We ran DFT-PBEsol on hexagonal cobalt metal (No. 194) (uniaxial tension along [0001] superimposed on a constant hydrostatic tensile stress of 2 GPa, other stress components relaxed, stress and strain relative to the hydrostatic state) (remark: past the first instability in PBEsol) and found that its interatomic distance for the most elongated Co–Co neighbor pair under 12.5% tensile strain is 2.638 Å, its interatomic distance for the most elongated Co–Co neighbor pair under 15% tensile strain is 2.679 Å, its interatomic distance for the most elongated Co–Co neighbor pair under 17.5% tensile strain is 2.720 Å, its interatomic distance for the most elongated Co–Co neighbor pair under 20% tensile strain is 2.761 Å, its interatomic distance for the most elongated Co–Co neighbor pair under 22.5% tensile strain is 2.803 Å and its interatomic distance for the most elongated Co–Co neighbor pair under 25% tensile strain is 2.844 Å. When cubic cobalt monoaluminide (No. 221) (uniaxial tension along [100] superimposed on a constant hydrostatic pressure of 4 GPa, other stress components relaxed, stress and strain relative to the hydrostatic state) is calculated with DFT-r2SCAN (remark: run without spin, though a magnetic state lies lower at the highest stress), the interatomic distance for the most elongated Co–Co neighbor pair under 0% tensile strain is 2.802 Å, the interatomic distance for the most elongated Co–Co neighbor pair under 1% tensile strain is 2.830 Å, the interatomic distance for the most elongated Co–Co neighbor pair under 2.5% tensile strain is 2.872 Å, the interatomic distance for the most elongated Co–Co neighbor pair under 5% tensile strain is 2.942 Å, the interatomic distance for the most elongated Co–Co neighbor pair under 7.5% tensile strain is 3.012 Å and the interatomic distance for the most elongated Co–Co neighbor pair under 10% tensile strain is 3.082 Å.